Calculated properties

Ru2PtNiAl4 intermetallic (No. 123), lithium substituting for nickel, 1 out of 4; r²SCAN+rVV10; density of states within about 0.4 eV of the Fermi level 0.269 states/eV per atom
Ti3In2Se6 (C2/m), V substituting for Ti (site 2 of 2), 1 in 9; r2SCAN; density of states within about 0.4 eV of the Fermi level 0.367 states/eV per atom; spin polarisation near the Fermi level 52.75 %; net spin moment of the cell 1.06 μB; largest spin moment on one atom 2.330 μB